diamond cubic Si (Fd3̄m), complex of a C interstitial and C on a lattice site, ground-state configuration in each charge state / HSE06 (remark: the spin is unsure; a charge isn't stable at this strain) / charge transition level ε(0/-1) relative to the VBM at -2% biaxial strain in the (001) plane, most favorable defect orientation 0.891 eV / charge transition level ε(0/-1) relative to the VBM at +2% biaxial strain in the (001) plane, most favorable defect orientation 0.813 eV